DFT results

diamond cubic Si [Fd-3m], Ti_i, in its lowest form at each charge
functional: HSE06
remark: a charge isn't stable at this strain
change in defect formation energy at +2% biaxial strain in the (001) plane, most favorable orientation, charge state +2, Fermi level at the VBM: 171 meV